First-principles data

Compound  System  Method  Smallest C-Mo-N angle [degrees]  Largest C-Mo-N angle [degrees]  MeCp-Mo-N angle [degrees]
gaseous Mo(MeCp)(CO)2(NO)  name: dicarbonyl(methylcyclopentadienyl)(nitrosyl)molybdenum  ωB97X-D3(BJ)  91  92  131